Computed values

We ran PBEsol on Ti-site Ni at the (011) twin boundary in the C54 phase of TiSi2 (Γ = 1/1.13 atoms/nm², orthorhombic axes labelled so that a < b < c) (remark: not checked against measurements) and found that its impurity segregation energy at the most favourable site with respect to a substitutional lattice site in bulk TiSi2 (negative = exothermic) is -0.03 eV. We ran r2SCAN on As substituting for Si at the coincidence interface of C54 TiSi2(001) with Ru(0001) (substituting on the most compressed Si site, one solute atom per 0.79 nm², matched at 1:3 surface cells, rotated by 29.9°, Ru strained by 2% and 1.4%, with a the shortest axis and c the longest) (remark: not checked against measurements; an idealized interface, with no sites tried inside the Ru) and found that its solute segregation energy, referenced to a substitutional site in bulk TiSi2 (negative values favour segregation) is 0.49 eV. We ran r2SCAN on Si substituting for Ti at the coincidence interface of C54 TiSi2(001) with Ta-terminated WC-type TaN(0001) (substituting on the most open Ti site, one antisite atom per 1.38 nm², matched at 7:19 surface cells, rotated by 4.2°, TaN strained by -1.2% and -1.8%, with a the shortest axis and c the longest) (remark: not checked against measurements; an idealized interface, with no sites tried inside the TaN; the host has moments that may be an artifact) and found that its solute segregation energy, referenced to a substitutional site in bulk TiSi2 (negative values favour segregation) is -3.43 eV. We ran r2SCAN on P substituting for Si at the coincidence interface of C54 TiSi2(001) with Si-terminated 3C-SiC(111) (area per solute 0.59 nm², commensurate at 3:7 surface cells, twist angle of 10.7°, in-plane strains of 1.6% and 1% in SiC, lattice axes labelled a < b < c) (remark: not checked against measurements; an idealized interface, with no sites tried inside the SiC) and found that its impurity segregation energy at the most favourable site with respect to a substitutional lattice site in bulk TiSi2 (negative = exothermic) is -0.15 eV. When Cl substituting for Ti at the metastable form of the coincidence interface of C54 TiSi2(001) with N-terminated wurtzite AlN(000-1) (substituting on the most open Ti site, one solute atom per 0.79 nm², matched at 4:9 surface cells, rotated by 0.1°, AlN strained by 2.5% and 1.9%, with a the shortest axis and c the longest) is calculated with r2SCAN (remark: not checked against measurements; an idealized interface, with no sites tried inside the AlN; the clean interface may be only metastable; the solute relaxes over 1 Å off that site), the solute segregation energy, referenced to a substitutional site in bulk TiSi2 (negative values favour segregation) is -3.33 eV. We ran r2SCAN on B substituting for Si at the coincidence interface of C54 TiSi2(001) with Ti-terminated TiN(111) (substituting for Si 4.1 Å from the interface plane, one solute atom per 1.38 nm², matched at 7:19 surface cells, rotated by 4.2°, TiN strained by -3.1% and -3.6%, with a the shortest axis and c the longest) (remark: not checked against measurements; an idealized interface, with no sites tried inside the TiN; the host has moments that may be an artifact; the interface was relaxed in a higher electronic state; the solute relaxes over 1 Å off that site) and found that its solute segregation energy, referenced to a substitutional site in bulk TiSi2 (negative values favour segregation) is -0.82 eV. We ran r2SCAN+rVV10 on Cl substituting for Ti at the coincidence interface of C54 TiSi2(001) with two sheets of graphene (substituting on the most open Ti site, one solute atom per 0.59 nm², matched at 1:4 surface cells, rotated by 0.1°, graphene strained by -2.8% and -3.4%, with a the shortest axis and c the longest) (remark: not checked against measurements; an idealized interface, with no sites tried inside the graphene; the solute relaxes over 1 Å off that site) and found that its solute segregation energy, referenced to a substitutional site in bulk TiSi2 (negative values favour segregation) is -4.20 eV. We ran r2SCAN on Ti substituting for Si at the coincidence interface of C54 TiSi2(001) with bcc Ta(110) (substituting on the most open Si site, one antisite atom per 1.18 nm², matched at 6:15 surface cells, rotated by 10.7°, Ta strained by 1.6% and 0.2%, with a the shortest axis and c the longest) (remark: not checked against measurements; an idealized interface, with no sites tried inside the Ta) and found that its solute segregation energy, referenced to a substitutional site in bulk TiSi2 (negative values favour segregation) is -0.53 eV.